Simulation summary

With HSE06, we obtain for Be4TeO3 (space group P-43m) (remark: doubtful: it includes the strain energy of another functional's geometry) a mixing energy relative to BeTe and BeO in the F-43m structure of 801.3 meV atom⁻¹.